First-principles data

Task: estimate the DFT (r2SCAN) result for TiSi$_2$ (Strukturbericht C54), (011) twin boundary, Ta on Si site (most stable site, one solute atom per 1.13 nm², with a the shortest axis and c the longest).
Answer: shortest Ta-Si distance from the solute 2.49 Å, shortest Ta-Ti distance from the solute 2.59 Å, Bader charge of the Ta solute 0.39 e and Voronoi volume of the Ta solute 14.7 Å³